At the DFT (PBE) level, cubic La-Pt compound LaPt2 (space group Fd-3m, no. 227) (lattice fixed to that of YPt2) shows a density of electronic states g(E) within roughly 0.2 eV on either side of the Fermi level of 0.376 states/eV per atom. According to PBE+rVV10L, tetragonal CMoN2Ti2 (space group I4mm, no. 107) has a density of electronic states g(E) within roughly 0.2 eV on either side of the Fermi level of 0.438 states/eV per atom.